Within SCAN, ScPO4 (scandium orthophosphate) (space group Cmcm, #63) is found to have a conduction-band effective mass of 1.33 m_0.

C7H5Br2NO2 (space group P-1, #2) (pressurized to 3 GPa) was studied in HSE06+D3(BJ) (remark: doubtful), where its conduction-band effective mass equals 4.47 m_0.

Within AK13, Sb4Ta2O11 (space group P-1, #2) (+3% equibiaxial strain in (001)) is found to have a conduction-band effective mass of 1.48 m_0.

Within r2SCAN, Mg2Zn3S5 (space group Imm2, #44) (uniaxially strained by +1% along [010]) is found to have a conduction-band effective mass of 0.23 m_0.

Ga4AlAs5 (space group I-4, #82) (+1% equibiaxial strain in (001)) was studied in SCAN, where its conduction-band effective mass equals 0.06 m_0.

PbGe4O9 (lead tetragermanate) (space group C2, #5) was studied in OFR2 (remark: doubtful), where its conduction-band effective mass equals 1.30 m_0.

C18H16N2O4 (space group P-1, #2) (pressurized to 4.5 GPa) was studied in HSE06+D3(BJ), where its conduction-band effective mass equals 2.29 m_0.

GaSF (space group P3m1, #156) (pressurized to 2 GPa) was studied in AK13, where its conduction-band effective mass equals 0.39 m_0.

Within mTASK, CsNaBr2 (space group P4/nmm, #129) (+0.75% equibiaxial strain in (001)) is found to have a conduction-band effective mass of 0.43 m_0.

Within PBEsol+D3, LaFCl2 (space group R3m, #160) (remark: doubtful: it relaxed to a cell whose proportions differ from the given one's by over 8%) is found to have a conduction-band effective mass of 8.12 m_0.

Within PBEsol, KAg2PCl6 (space group R3, #146) is found to have a conduction-band effective mass of 1.20 m_0.

Within SCAN, CaB2O4 (calcium metaborate) (space group Cccm, #66) is found to have a conduction-band effective mass of 1.10 m_0.

CBr3F3Ge (space group C2/m) (at 2 GPa) was studied in r²SCAN+rVV10, where its conduction-band effective mass equals 1.43 m_0.

Within HSE06, ScHfNO2 (space group I212121) is found to have a conduction-band effective mass of 0.59 m_0.

Ca2HgO3 (space group Immm) was studied in PBEsol, where its conduction-band effective mass equals 0.31 m_0.

C5H5FIN (space group P2_1/m, #11) (pressurized to 3 GPa) was studied in r²SCAN+D3(BJ), where its conduction-band effective mass equals 1.21 m_0.

Within optB88-vdW+U, C14H24CoN2O15As4 (space group C2/c, #15) is found to have a conduction-band effective mass of 5.04 m_0.

CaBAsO5 (space group P3_121, #152) was studied in r2SCAN, where its conduction-band effective mass equals 0.54 m_0.

Within vdW-DF-cx, C3H3IO2 (space group Cmce) is found to have a conduction-band effective mass of 2.08 m_0.

BiO2 (bismuth tetroxide) (space group C2/c, #15) was studied in r2SCAN, where its conduction-band effective mass equals 0.69 m_0.

CO2-III (space group Cmce) (at 4 GPa) was studied in rev-vdW-DF2, where its conduction-band effective mass equals 1.33 m_0.

Al4PAsSb2 (space group I-42m) was studied in TASK, where its conduction-band effective mass equals 0.32 m_0.

Pb5STe4 (space group Imm2, #44) was studied in PBEsol, where its conduction-band effective mass equals 0.58 m_0.

Within PBEsol, K2SnAs2 (space group Ibam, #72) is found to have a conduction-band effective mass of 0.16 m_0.